First-principles data

| compound | symmetry | case | functional | remark | result |
|---|---|---|---|---|---|
| reaction Cu(acac)2(g) + chd(g) → Cu(s) + Hacac(g) + C6H6(g) + CH3C(CH2)OH(g) + CH2CO(g) | - | Hacac: acetylacetone (enol), acac: acetylacetonate, chd: 1,3-cyclohexadiene | ωB97M-V with measured sublimation enthalpies | this method missed its lab check | reaction enthalpy at 298 K 0.59 eV |
| layered hexagonal polymorph of Al0.67Sc0.33N (kept unbuckled) containing 8.33% titanium in its cation sublattice and 8.33% carbon in its anion sublattice | - | zero stress, one Al28Sc16Ti4C4N44 special quasirandom structure (SQS) | r2SCAN+rVV10 | - | effective coordination number of Al 4.5; mean bond length of Al 1.984 Å; effective coordination number of Sc 4.8; mean bond length of Sc 2.120 Å; effective coordination number of Ti 4.7; mean bond length of Ti 2.027 Å |
| unsupported 6-cation-layer ZrO2 (101) slab cleaved from the tetragonal P42/nmc phase | - | hkl with respect to a = 3.6 Å, b = 3.6 Å, c = 5.2 Å, bare surfaces, 1 Hf on Zr sites per 45 Å² supercell, dopants in cation layer 2 from the surface | LDA on r2SCAN+rVV10 geometries | the same calculation in r2SCAN+rVV10 missed its lab check | segregation energy from the film's middle (negative if favorable) -0.012 eV per Hf |
| zircon-type HfSiO4 | - | La incorporated on the Hf sublattice (La_Hf), charge 0, spin 1/2, about C1 symmetry, nucleus: O with 1 Si at 1.65 Å and 1 Hf at 2.09 Å, with the most spin | HSE06 | the defect's images may have set the spin's place | principal ¹⁷O hyperfine value (smallest in size) 34.4 MHz; principal ¹⁷O hyperfine value (middle in size) 35.4 MHz; principal ¹⁷O hyperfine value (largest in size) -239 MHz; core-polarization part of the isotropic ¹⁷O hyperfine coupling 77.2 MHz |
| α-AlF3(11-20) | - | reaction Al(NMe2)* + F* + HNMe2(g) → Al(NMe2)2* + HF(g) at a top Al atom (originally bonded to 5 F), periodic surface cell, 1.39 nm² in area | HSE06-D3(BJ)//r2SCAN+rVV10 | not checked against measurements; a state may be metastable | reaction energy of the ligand's uptake 0.98 eV |
| clean Ir(111) | - | band of the symmetric C-H stretch of CH3 bonded to Ir (one mode per cell) at the reacting site after the step SiMe3* → SiMe2* + Me* (earlier: SiMe3(NMe2) dissociates at its bond to NMe2), computational cell 1.0 nm² in area | PBEsol | the product may have lower forms | mean length of the stretching bonds 1.102 Å |
| bare monoclinic HfO2 (-111) slab | - | band of the rock of CH3 bonded to Si (the 2nd highest in wavenumber of 3 such; one mode per cell) at the reacting site after the step SiMe2(NMe2)2 → SiMe2(NMe2)* + NMe2*, computational cell 1.3 nm² in area | PBEsol | such values missed their lab check in r2SCAN+rVV10; the product may have lower forms | harmonic wavenumber 710 cm-1 |
| 2H-MoSe2 (P63/mmc) with F on 6.25% of the Se sites (2.0×10²¹ cm⁻³) | - | bulk layered crystal, periodic array of neutral dopants, at the undoped r2SCAN+rVV10 lattice, site symmetry m, no spin-orbit coupling | HSE06 on r2SCAN+rVV10 geometries | not checked against measurements; another form is close in energy, and other methods may prefer it | calculated gap between the doped cell's filled and empty bands (at the sampled k-points) 1.082 eV |
| α-cristobalite SiO2(101) with a single-silanol density of 4.9 nm⁻² | - | band of the O-H stretch of weakly hydrogen-bonded OH bonded to Si (the higher in wavenumber of 2 such; 3 modes per cell) at the reacting site before the step O-H* + SiMe3Cl → O-SiMe2Cl* + CH4, computational cell 1.6 nm² in area | r2SCAN+rVV10 | such values missed their lab check in r2SCAN+rVV10 | harmonic wavenumber (intensity-weighted mean) 3772 cm-1; harmonic wavenumber with D in place of H 2747 cm-1 |
| gaseous GeH2(NH2)2 | - | name: diaminogermane | G0W0@ωB97X-D3(BJ)//ωB97X-D3(BJ) | not checked against measurements | binding energy of occupied level 7 (counted from the highest, with levels of like energy grouped) 26.3 eV; binding energy of occupied level 8 (counted from the highest, with levels of like energy grouped) 26.8 eV |
| θ-Al2O3 | C2/m, No. 12 | Mg–vacancy complex (Mg_Al–V_O), charge 0, spin 1/2, on the O site with 3 Al at a mean 1.83 Å and the Al site with 6 O at a mean 1.93 Å, about C1 symmetry, nucleus: Al with 5 O at 1.85 to 1.91 Å, 3.45 Å from the atom with the most spin | r2SCAN on HSE06 geometries | this charge is never the stable one | quadrupole coupling eQVzz/h of ²⁷Al 8.40 MHz; net spin on the atom (in its Voronoi cell) 0.117 electrons |
| O penetration into hexagonal MoSi2 through its Si-terminated (10-11) surface | - | 5.6 O/nm² (4/cell), weakest-bound adatom, surface → subsurface (≤ 2.15 Å deep), most stable site of each, rest on the surface | RPBE + harmonic transition-state theory on rescaled rev-vdW-DF2 geometries and vibrations | not checked against measurements; rough, as the saddle is mainly a motion of other atoms; the saddle leads to a state with a displaced host atom | log10 of the rate constant in s⁻¹ (200 °C) -9.8; log10 of the rate constant in s⁻¹ (300 °C) -5.7; log10 of the rate constant in s⁻¹ (400 °C) -2.8 |